First-principles data

With LDA on r2SCAN+rVV10 geometries, we obtain for a short-circuited CoSi$_2$(001)/Hf$_{0.5}$Zr$_{0.5}$O$_2$(001)/CoSi$_2$(001) capacitor with a ferroelectric Pca2_1 film and Co-terminated electrodes (8 cation planes thick, ordered alloy, fluorite-type CoSi2 strained to fit the film, abrupt single-domain model, polarization counted from cubic fluorite, polarized from bottom to top, with one O moved from the film's outermost layer into the electrode at the top interface, one per 53 Å², neutral cell) (remark: not checked against measurements; the electrode is strained by up to 5.1%; an unfinished lab check has two electrodes in the wrong order) an energy to transfer that O atom into the electrode of 3.34 eV.

With LDA on r2SCAN+rVV10 geometries, we obtain for a shorted capacitor of polar (Pca21) Hf0.5Zr0.5O2 (001) between CoAl(110) electrodes (8 cation planes thick, ordered alloy, CsCl-type CoAl strained to fit the film, abrupt single-domain model, polarization counted from cubic fluorite, polarized from bottom to top, with one O moved from the film's outermost layer into the electrode at the top interface, one per 79 Å², neutral cell) (remark: not checked against measurements; the electrode is strained by up to 6.9%; an unfinished lab check has two electrodes in the wrong order) an energy to transfer that O atom into the electrode of 2.52 eV.

With PBEsol with a finer k-mesh on r2SCAN+rVV10 geometries, we obtain for a shorted capacitor of polar (Pca21) Hf0.5Zr0.5O2 (001) between Si-ended MoSi2(001) electrodes (8 cation planes thick, ordered alloy, tetragonal MoSi2 strained to fit the film, abrupt single-domain model, polarization counted from cubic fluorite, polarized from bottom to top, with one O moved from the film's outermost layer into the electrode at the bottom interface, one per 53 Å², neutral cell) (remark: not checked against measurements; an unfinished lab check has two electrodes in the wrong order) an energy to transfer that O atom into the electrode of 3.41 eV.